First-principles data

TaRh [P4/nmm] | DFT (PBEsol) | lowest zone-center optical phonon frequency (negative if imaginary) 119.7 cm⁻¹
CS2 [P42/mnm, #136], (001)-plane biaxial strain: +2.25% | r2SCAN+D3(BJ) | lowest zone-center optical phonon frequency (negative if imaginary) 50.80 cm⁻¹
Ba4Fe [Pm-3m, #221] | MACE-MPA-0 (machine-learned potential) | lowest zone-center optical phonon frequency (negative if imaginary) 25.06 cm⁻¹
Fe3Co [Immm] | MACE-MPA-0 (machine-learned potential) | lowest zone-center optical phonon frequency (negative if imaginary) 172.3 cm⁻¹